TbNi2Si2 (I4/mmm), (105) surface, no spin by r²SCAN => surface energy σ 1.78 J/m²
NiCr₂Te₄(110) surface (Fd3̄m) by r²SCAN => surface energy σ 0.61 J/m²